DFT results

Formula; Space group; Functional; D(E) averaged from about 0.2 eV below to about 0.2 eV above EF [states/eV per atom]
ordered Ta₀.₇₅Nb₀.₂₅N; Pmm2; SCAN; 0.035